Calculations on a Zn atom (with a share of the trapped electrons; neighbours O at 1.97, 1.98 and 1.99 Å; nearest metal In at 2.58 Å; 1.99 Å from the defect) at an O vacancy (charge 0; the missing O was bonded to 1 In, 1 Ga and 1 Zn; nearest metals In at 1.7 Å, Zn at 2.0 Å, Ga at 2.1 Å, Zn at 2.8 Å and Ga at 3.1 Å) in a-InGaZnO4 cooled at a rate of 3 × 10¹² K/s with HSE06 on r2SCAN geometries (remark: such values missed their lab check; a learned potential made the glass; it may ionize in a larger cell) yield a quadrupole coupling C_Q of ⁶⁷Zn of 11.0 MHz and a field-gradient asymmetry η of 0.27.